SrHfO3 in Pnma / HSE06 / a-axis lattice constant 5.801 Å / unit-cell parameter b 8.166 Å / lattice parameter c 5.764 Å; vs measured: a = 4.069 Å (perovskite, pseudocubic cell, on the paper's own axes)
Y3Sc2Al3O12 in Ia-3d / PBE0 / a-axis lattice constant 12.320 Å; vs measured: a = 12.324 Å